First-principles data

HSE06 with spin-orbit coupling where it matters, at 300 K gives cubic aluminium nitride (F-43m, cubic) (carriers: electrons) a density of states effective mass for electrons mde with the HSE06 hybrid functional of 0.77 m0. HSE06 with spin-orbit coupling where it matters, at 300 K gives Ag2CdSiTe4 (I-42m) a density of states effective mass for electrons mde with the HSE06 hybrid functional of 0.11 m0. HSE06 with spin-orbit coupling where it matters, at 300 K predicts that In5P3S3 (Pmm2) has a density of states effective mass for electrons mde with the HSE06 hybrid functional of 0.16 m0. HSE06 with spin-orbit coupling where it matters, at 300 K predicts that defect chalcopyrite zinc gallium sulfide (I-4, tetragonal) has a density of states effective mass for electrons mde with the HSE06 hybrid functional of 0.24 m0. HSE06 with spin-orbit coupling where it matters, at 300 K predicts that SbSiTe3 (R-3, rhombohedral) has a density of states effective mass for electrons mde with the HSE06 hybrid functional of 0.17 m0. HSE06 with spin-orbit coupling where it matters, at 300 K predicts that Ag2BeGeSe4 (I-4) has a density of states effective mass for electrons mde with the HSE06 hybrid functional of 0.16 m0. HSE06 with spin-orbit coupling where it matters, at 300 K predicts that Ga2Sn2S5 (Pna21) has a density of states effective mass for electrons mde with the HSE06 hybrid functional of 1.08 m0. HSE06 with spin-orbit coupling where it matters, at 300 K gives BaCu2SnS4 (P3121) a density of states effective mass for electrons mde with the HSE06 hybrid functional of 0.22 m0. HSE06 with spin-orbit coupling where it matters, at 300 K predicts that chalcopyrite CdSiSb2 has a density of states effective mass for electrons mde with the HSE06 hybrid functional of 0.06 m0. HSE06 with spin-orbit coupling where it matters, at 300 K predicts that Ga4CdSb4Se (R3m, rhombohedral) has a density of states effective mass for electrons mde with the HSE06 hybrid functional of 0.05 m0. HSE predicts that AuCsTe (Pmma, orthorhombic) has a density of states effective mass for electrons mde with the HSE06 hybrid functional of 0.43 m0, an electron complexity factor (HSE06) of 1.5, an effective mass m* of electrons along the axis of smallest mass from the HSE06 hybrid functional of 0.16 m0, a HSE06 conduction-band effective mass in the heavy-mass direction of 0.76 m0, a minimum vertical separation between the two lowest conduction bands near the CBM (HSE06) of 0.85 eV and an assured n-type complexity factor calculated with the HSE06 hybrid functional of 1.5. HSE06 with spin-orbit coupling where it matters, at 300 K gives ZnSb2F8 (C2/m, monoclinic) a density of states effective mass for electrons mde with the HSE06 hybrid functional of 2.70 m0.